Formula  Symmetry  Case  Method  Remark  Surface formation energy [J/m2]
Pr₂NiSn₆  Cmmm  (131) surface plane, without spin polarization  r2SCAN  -  0.84
La₃InTe₂  Immm  (105) surface plane  r2SCAN+rVV10  -  0.79
Sc₁₃Ru₇IrPt₆Si  P1  (3̄21) surface plane  r2SCAN  -  1.90
ReSiP  P3m1  (101̄1) surface plane  r2SCAN  may be polar  1.85
ReIr  P6̄m2  (0001) surface plane  r2SCAN  -  2.98
GaB₃As₄  I4̄2m  (103) surface plane  r2SCAN+rVV10  -  1.32
Li7CuGa8Te16  P-4  (111) surface  r2SCAN  -  0.36
LiLa₇Ta₇IO₃₂  P1  (100) surface plane  r2SCAN  -  0.77
Ag₂MgHf₃Se₈  R3̄m  (011̄2) surface plane  r2SCAN  -  0.47
AgBiCu₁₅Ga₈Al₇Te₃₂  P4̄  (110) surface plane  r2SCAN  -  0.33
Ti₁₃Se₁₂S₁₄  P3̄m1  (0001) surface plane  LDA  -  0.20
BaCa₇Mn₁₅BeP₁₆  Cm  (010) surface plane  r2SCAN  -  0.95
CaWN₂  P6₃/mmc  (101̄0) surface plane  r2SCAN+rVV10  -  2.46
alpha-CuV₂O₆  -  (100) surface plane  r2SCAN+U+rVV10  -  1.03
HfNi₆Si₄  P6̄m2  (202̄1) surface plane, without spin polarization  r2SCAN  -  1.88
Ti₃Ir₂AlO  Fd3̄m  (100) surface plane  PBEsol  -  2.48